Computed values

Task: estimate the r2SCAN result for tetragonal TiWMn [I4mm] (-1% equibiaxial strain in (110)).
Answer: (110) out-of-plane strain 0.887 %

Q: What does AM05 give for trigonal ScGaSi₂ [P3̄m1]?
A: The calculated band-gap energy is 0.00 eV.